DFT results

H3OBr, neutral Br vacancy (VBr) in a sheet, supercell of 35 atoms | PBEsol (remark: doubtful) | ionization potential: 4.23 eV
RhPd2In4 [I4/mmm], neutral Pd on the Rh site (PdRh), supercell size: 28 atoms, reference: pure elements | HSE06 (remark: doubtful: it includes the strain energy of another functional's geometry) | formation energy: -0.14 eV
V3W [P4/mmm], Mo-on-W substitution (Mo_{W}), site fraction 1/8 | r²SCAN+SOC | density of states within about 0.4 eV of the Fermi level: 1.302 states/eV per atom
NiCu4Al2 [Cm], (0 1 0)-oriented surface, thickness t = 7.1 Å | HSE06 | work function: 4.52 eV
Cs2OsO2F4 [C2/m] | HSE06 | volume: 19.8 Å³/atom
BeAg2SiSe4 [I-4] | HSE06 (remark: doubtful) | hole mass (harmonic mean over directions): 0.469 m_e
Te2O3F2 [P-1], sheet, 1L | rVV10 | cleavage energy: 0.64 J/m2
Sr2MoAlO6 [Fm-3m], neutral Sr vacancy (VSr), supercell size: 40 atoms, reference: pure elements | TM (remark: doubtful: it includes the strain energy of another functional's geometry) | formation energy: 4.64 eV
CsBiSTe [R3m], (11-20)-oriented surface, thickness t = 8.7 Å | r²SCAN+D4 | calculated band gap: 1.93 eV
Mg3Hg2Se5 [I-4m2], Sb-on-Se substitution (SbSe) (next to 4 Hg), site fraction 1/25 | HSE06 (remark: doubtful: a missing or small moment may come from starting with too little spin, or none) | calculated widest gap near the Fermi level: 1.103 eV | calculated gap between filled and empty levels: 0.000 eV
Ta4InSe4S4 [F-43m], (0 0 1)-oriented surface, thickness t = 5.2 Å | HSE06 (remark: doubtful: it includes the strain energy of another functional's geometry) | surface energy: 0.39 J/m2
cesium tetrabromogallate (CsGaBr4) [Pnma], (0 0 1)-oriented surface, thickness t = 10.0 Å | HSE06 | mean distance to the nearest neighbour: 2.580 Å | distance between the film's outermost nuclei: 9.048 Å | shortest distance between two atoms: 2.303 Å
beryllium diphosphide (BeP2) [P2_1/c], (0 0 1)-oriented surface, thickness t = 10.3 Å | rSCAN | calculated smallest direct gap: 0.540 eV
ZnN6 [C2], Ge substituting for N (site 6 of 8), 1 in 48 | r2SCAN | net spin moment of the cell: 1 μB | largest spin moment on one atom: 0.221 μB
Ir8Rh, (100) film, approximately 8 Å thick, {110} in cubic notation | vdW-DF-cx | density of states within about 0.2 eV of the Fermi level: 1.164 states/eV per atom
HfRh6Ga [P4/mmm], neutral Rh vacancy (VRh) (site 1 of 2), supercell size: 32 atoms, reference: pure elements | r2SCAN | formation energy: 1.98 eV
ZrInSn [Cmcm], (0 0 1)-oriented surface, thickness t = 4.2 Å | PBEsol (remark: doubtful) | density of states within about 0.2 eV of the Fermi level: 0.524 states/eV per atom
Sc2Rh4Pt2B [I4/mmm], (1 0 1)-oriented surface, thickness t = 13.8 Å | HSE06 | work function: 4.66 eV
YScAu2Ga2, (11-20) film, around 9 angstroms thick, outermost gold swapped out for mercury | PBEsol | density of states within about 0.2 eV of the Fermi level: 0.751 states/eV per atom
La2IrRhB2N2 [P-4m2], (0 0 1)-oriented surface, thickness t = 7.5 Å | rev-vdW-DF2 (remark: doubtful: it includes the strain energy of another functional's geometry) | surface energy: 1.19 J/m2
BiTeO4 [C2] | PBEsol | lattice constant a: 12.78 Å | lattice constant b: 5.608 Å | lattice constant c: 10.27 Å | β of the conventional cell: 115.2 °
Al5P2As2Sb [Cm], (010) surface, 6.0 Å film | BEEF-vdW | ionization potential: 5.59 eV
Ga3AlP2SbAs [P1] | HSE06 | electron effective mass: 0.16 m_e
Pd12CuSn3 [P4/mmm], neutral Cu on the Sn site (CuSn) (site 2 of 2), supercell size: 32 atoms, reference: pure elements | PBEsol | formation energy: 2.04 eV
Zr3C2 [Immm] | PBEsol | volume: 15.3 Å³/atom
Na2AgAsS4 [I-4] | PBEsol | elastic constant C33: 31.19 GPa | elastic constant C44: 10.61 GPa | Poisson's ratio (Hill average): 0.351 | longitudinal speed of sound in a polycrystal: 3.714 km/s | transverse speed of sound in a polycrystal: 1.777 km/s | elastic Debye temperature: 210.3 K
MgSnPAs [Cc], (0 1 0)-oriented surface, thickness t = 12.7 Å | HSE06 | surface energy: 0.68 J/m2
MgAgP [F-43m], (1 1 0)-oriented surface, thickness t = 6.4 Å | HSE12s | calculated band gap: 0.61 eV
CoAl5 [I4/mcm], neutral Al on the Co site (AlCo), supercell of 24 atoms | PBEsol | density of states within about 0.4 eV of the Fermi level: 0.347 states/eV per atom
HfZr2SnSe8 [P-3m1], V substituting for Hf, 1 in 4 | r²SCAN+D3(BJ) | substitution energy: 2.76 eV
Sc2NiAl4Si2 [I4/mmm], (1 0 1)-oriented surface, thickness t = 7.8 Å | LDA | work function: 4.37 eV
Zr3TiS8, neutral S vacancy (next to 3 Zr) in a sheet, 36-atom cell | HSE06 (remark: doubtful) | electron affinity: 5.02 eV